First-principles data

| Formula | Symmetry | System | Theory | Result |
|---|---|---|---|---|
| LuFe4P2 | P42/mnm | - | r2SCAN meta-GGA | enthalpy of formation -0.63 eV atom⁻¹ |
| ordered Sn0.25Ge0.25Si0.5 | R32 | - | r2SCAN meta-GGA | theoretical bandgap energy 0.22 eV |
| ZrPd2Pt | Cmcm | (010) facet | r2SCAN meta-GGA | vacuum work function 4.78 eV |
| Sr4AlTaO8 | Cmmm | - | r2SCAN meta-GGA | net spin moment 0.00 μB/atom |
| Be4BP | Pnma | (001) facet | r2SCAN meta-GGA | vacuum work function 3.69 eV |
| ZrC2N4 | Pca21 | - | r2SCAN+rVV10 | volume per atom 9.5 Å³ per atom |
| Fe2PdS4 | Cmmm | - | r2SCAN+rVV10 | volume per atom 17.3 Å³ per atom |
| FrDy2AlO5 | P-6m2 | - | r2SCAN meta-GGA | enthalpy of formation -3.13 eV atom⁻¹ |